Computed values

## TiTa2VSi8 (space group C2)
r2SCAN+rVV10 results
density of states within about 0.4 eV of the Fermi level: 0.422 states/eV per atom

## CaSi2 (space group I41/amd)
optB86b-vdW results
density of states within about 0.4 eV of the Fermi level: 0.286 states/eV per atom

## Ta3CrAl2C2 (space group P3m1), neutral vacancy on the tantalum sublattice (V_{Ta}) (site 2 of 3), 32-atom host supercell
HISS results
density of states within about 0.4 eV of the Fermi level: 0.262 states/eV per atom

## V3W5 (space group Im-3m)
BEEF-vdW results
density of states within about 0.4 eV of the Fermi level: 0.656 states/eV per atom

## FePt3 (space group P4/mmm), Ag substituting for Pt (site 1 of 2), 1 in 24
r2SCAN meta-GGA results
density of states within about 0.4 eV of the Fermi level: 0.685 states/eV per atom
net spin moment of the cell: 0.000 μB
largest spin moment on one atom: 3.625 μB

## Y3PdAg2 (space group P-3m1), Pt substituting for Pd, 1 in 6
DFT-LDA results
density of states within about 0.4 eV of the Fermi level: 0.734 states/eV per atom

## La6InAu11Ag3Ga9 (space group C222)
HSE06 hybrid DFT results
density of states within about 0.4 eV of the Fermi level: 0.441 states/eV per atom

## Ca2Ir4InGe3 (space group C222), cobalt replacing iridium (Co_{Ir}) (site 1 of 3), on 1 of 12 sublattice sites
HSE06 hybrid DFT results
density of states within about 0.4 eV of the Fermi level: 0.318 states/eV per atom

## Zr3Ru4Ga (space group P4/mmm), neutral vacancy on the gallium sublattice (V_{Ga}), 32-atom host supercell
DFT (PBEsol) results
density of states within about 0.4 eV of the Fermi level: 0.469 states/eV per atom

## ScPtIn2 (space group Cmcm), silver replacing indium (Ag_{In}), on 1 of 16 sublattice sites
r2SCAN meta-GGA results
density of states within about 0.4 eV of the Fermi level: 0.376 states/eV per atom

## Pd3AuBi6Sb2 (space group R-3)
MS-B86bl results
density of states within about 0.4 eV of the Fermi level: 0.425 states/eV per atom

## Pd5Sn7 (space group I4mm), neutral interstitial oxygen (O_{i}), 36-atom host supercell
HLE17 results
density of states within about 0.4 eV of the Fermi level: 0.371 states/eV per atom

## Sr5Al6 (space group P-6m2), barium replacing strontium (Ba_{Sr}) (14-fold site), on 1 of 20 sublattice sites
DFT (PBEsol) results
density of states within about 0.4 eV of the Fermi level: 0.605 states/eV per atom

## As8Se3 (space group R-3m), S substituting for Se (6-fold site), 1 in 12
rVV10 results
density of states within about 0.4 eV of the Fermi level: 0.115 states/eV per atom

## Y5Ge3C (space group P63/mcm), tin replacing germanium (Sn_{Ge}), 16.7% Sn substitution
HSE06 hybrid DFT results
density of states within about 0.4 eV of the Fermi level: 0.319 states/eV per atom

## Ca2MgPd3Sb4 (space group P-4m2), Cd substituting for Ca, 1 in 8
HSE06 hybrid DFT results
density of states within about 0.4 eV of the Fermi level: 0.291 states/eV per atom

## Ba2TiRuO6 (space group P4/mmm), neutral vacancy on the ruthenium sublattice (V_{Ru}), 40-atom host supercell
r2SCAN meta-GGA results
density of states within about 0.4 eV of the Fermi level: 0.386 states/eV per atom

## Zr4RhGe (space group I422)
AM05 results
density of states within about 0.4 eV of the Fermi level: 1.028 states/eV per atom

## Y3Al2S6 (space group C2/m)
HSE03 results
density of states within about 0.4 eV of the Fermi level: 0.441 states/eV per atom

## RaCoTeO6 (space group P312), neutral Ne interstitial, 27-atom cell
DFT (PBEsol) results
density of states within about 0.4 eV of the Fermi level: 0.388 states/eV per atom
spin polarisation near the Fermi level: -80.66 %
net spin moment of the cell: 3.001 μB
largest spin moment on one atom: 0.710 μB

## Ti2Co3Ni (space group R-3m), tantalum replacing titanium (Ta_{Ti}), on 1 of 8 sublattice sites
SOGGA results
density of states within about 0.4 eV of the Fermi level: 1.421 states/eV per atom
spin polarisation near the Fermi level: -22.62 %
net spin moment of the cell: 7.722 μB
largest spin moment on one atom: 0.844 μB

## BaPd4SnP2 (space group P4/mmm)
DFT (PBEsol) results
density of states within about 0.4 eV of the Fermi level: 0.571 states/eV per atom

## TaVFe4 (space group F-43m)
r2SCAN meta-GGA results
density of states within about 0.4 eV of the Fermi level: 0.743 states/eV per atom
spin polarisation near the Fermi level: 43.23 %
largest spin moment on one atom: 2.415 μB

## Hf2TaS4Se2 (space group P-3m1), antimony replacing sulfur (Sb_{S}) (site 2 of 2), on 1 of 16 sublattice sites
optB86b-vdW results
density of states within about 0.4 eV of the Fermi level: 0.306 states/eV per atom

## Mg2PdNi (space group P4/mmm), tin replacing magnesium (Sn_{Mg}), on 1 of 16 sublattice sites
WC results
density of states within about 0.4 eV of the Fermi level: 0.410 states/eV per atom

## La3InGe (space group Fmmm), Zn substituting for In, 1 in 6
r2SCAN meta-GGA results
density of states within about 0.4 eV of the Fermi level: 0.783 states/eV per atom

## LaGaAl (space group P63/mmc), lead replacing gallium (Pb_{Ga}), on 1 of 8 sublattice sites
r2SCAN meta-GGA results
density of states within about 0.4 eV of the Fermi level: 0.495 states/eV per atom

## MnPt3O6 (space group Cmmm), neutral vacancy on the oxygen sublattice (V_{O}) (4-fold site), 30-atom host supercell
DFT (PBEsol) results
remark: not the ground state
density of states within about 0.4 eV of the Fermi level: 0.204 states/eV per atom
spin polarisation near the Fermi level: 31.81 %
net spin moment of the cell: 13.06 μB
largest spin moment on one atom: 4.057 μB

## RuWO5 (space group Amm2), N substituting for O (next to 1 Ru and 2 W), under -0.75% of biaxial strain in the (100) plane (on the ordered crystal's own axes), 10% N
DFT (PBEsol) results
density of states within about 0.4 eV of the Fermi level: 0.384 states/eV per atom

## YNiGa (space group Pnma), neutral Y vacancy, 24-atom cell
DFT-LDA results
density of states within about 0.4 eV of the Fermi level: 0.692 states/eV per atom

## CaLa13Zr2 (space group P4/mmm), two widely spaced dopants
HSE06 hybrid DFT results
density of states within about 0.4 eV of the Fermi level: 1.224 states/eV per atom

## ScCoNiGa (space group F-43m)
r2SCAN meta-GGA results
density of states within about 0.4 eV of the Fermi level: 0.337 states/eV per atom
spin polarisation near the Fermi level: 48.85 %
largest spin moment on one atom: 1.221 μB